crystal, case, method, remark, Zn 2p3/2 binding energy shift relative to the substrate peak [eV], initial-state contribution to the substrate-referenced zinc 2p3/2 binding-energy shift [eV]
hydroxylated (0001) surface of wurtzite ZnO with 5.6 bridging OH groups per nm², "surface Zn atom (bonded to 4 O; 1.3 Å below the adsorbate-free surface's top heavy atom; one of 2 alike) beside intact adsorbed H2O2, surface coverage 0.92 nm⁻²", r2SCAN ΔSCF on r2SCAN+rVV10 geometries, "the slab has an unscreened polarization field; the slab's own field lowers the top's lines by roughly 0.2 eV against the substrate's; at best metastable, as a reacted form is lower; a bond of the surface opens", 0.62, 0.41